First-principles data

Compound & Space group & System & Functional & Remark & Result \\
\hline
Al4CrPt2 & C2/m & - & rev-vdW-DF2 & - & density of states within about 0.4 eV of the Fermi energy 0.250 states/eV per atom; maximum spin magnetic moment on a single atom 2.828 Bohr magnetons \\
ScPd2In7 & I4/mmm & neutral C interstitial, 30-atom cell & r2SCAN+D3(BJ)-ATM & - & density of states within about 0.4 eV of the Fermi energy 0.333 states/eV per atom \\
Pt3SSe7Sn & P3m1 & neutral vacant Se site (site 5 of 7), 48-atom simulation cell & OFR2 & - & density of states within about 0.4 eV of the Fermi energy 0.217 states/eV per atom \\
Co5Zr & F-43m & neutral Co-on-Zr antisite defect, 24-atom simulation cell & PBEsol & - & density of states within about 0.4 eV of the Fermi energy 1.327 states/eV per atom; spin polarization P close to the Fermi level -65.37 %; total magnetization of the cell 30.46 Bohr magnetons; maximum spin magnetic moment on a single atom 1.750 Bohr magnetons \\
Co3NbTi2 & C2/c & substitutional vanadium impurity at the Nb site, sublattice concentration 1/4 & r2SCAN & - & density of states within about 0.4 eV of the Fermi energy 0.715 states/eV per atom \\
BGa2LaRu2 & P4/mmm & - & HSE06 & - & density of states within about 0.4 eV of the Fermi energy 0.244 states/eV per atom \\
GeNbSi3W & P4mm & neutral Si-on-Nb antisite defect, 24-atom simulation cell & LAK & - & density of states within about 0.4 eV of the Fermi energy 0.271 states/eV per atom \\
CsCl-type RuSi & Pm-3m & In substituting for Si, 1 in 16 & LDA & - & density of states within about 0.4 eV of the Fermi energy 0.160 states/eV per atom \\
Fe2Ni3Pd3 & Pmmm & neutral Ni-on-Pd antisite defect (next to 4 Fe, 6 Ni and 2 Pd), 32-atom simulation cell & r2SCAN & - & density of states within about 0.4 eV of the Fermi energy 0.649 states/eV per atom; spin polarization P close to the Fermi level -61.60 %; total magnetization of the cell 40.38 Bohr magnetons; maximum spin magnetic moment on a single atom 3.432 Bohr magnetons \\
Sn4GeSi9 & Cm & neutral O interstitial, 42-atom cell & HSE06 & doubtful: a reported test of magnetic order or of stability may not show what is said of it & density of states within about 0.4 eV of the Fermi energy 0.088 states/eV per atom \\
HfN3Zr2 & P2_1/m & - & HISS & - & density of states within about 0.4 eV of the Fermi energy 0.257 states/eV per atom \\
Ni3Pd5 & P4/mmm & substitutional Ag impurity at the Ni site (site 1 of 2), doped with 16.7% silver & r2SCAN & - & density of states within about 0.4 eV of the Fermi energy 0.987 states/eV per atom; spin polarization P close to the Fermi level -63.56 %; total magnetization of the cell 7.594 Bohr magnetons; maximum spin magnetic moment on a single atom 1.047 Bohr magnetons \\
CoGe3Ni3Zr2 & Amm2 & - & r2SCAN & - & density of states within about 0.4 eV of the Fermi energy 0.632 states/eV per atom \\
ordered Mg0.5Zn0.5La & P4/mmm & - & r2SCAN+D3(BJ)-ATM & - & density of states within about 0.4 eV of the Fermi energy 0.881 states/eV per atom \\
IrRuSnTi & I-4m2 & neutral Ru-on-Sn antisite defect, 32-atom simulation cell & HSE06 & - & density of states within about 0.4 eV of the Fermi energy 0.221 states/eV per atom \\
Mn4Ti3V & P4/mmm & neutral vanadium-on-Mn antisite defect (8-fold site), 32-atom simulation cell & PBEsol & - & density of states within about 0.4 eV of the Fermi energy 1.022 states/eV per atom; spin polarization P close to the Fermi level 1.77 %; total magnetization of the cell 0.269 Bohr magnetons; maximum spin magnetic moment on a single atom 0.489 Bohr magnetons \\